Q: What does r2SCAN+rVV10 give for Fe on the Mn site in orthorhombic Mg₃MnO₄ (space group Cmmm) (1 in 8)?
A: The total magnetic moment per cell is 1 μB and the maximum spin magnetic moment on a single atom is 4.334 μB.

Task: estimate the DFT (PBEsol) result for Re on the Si site in 3C-silicon carbide (space group F4̄3m) (1 in 27) (remark: doubtful: the moment doesn't fit the electron count, so bands are partly filled on this k-mesh).
Answer: total magnetic moment per cell 1.729 μB and maximum spin magnetic moment on a single atom 0.739 μB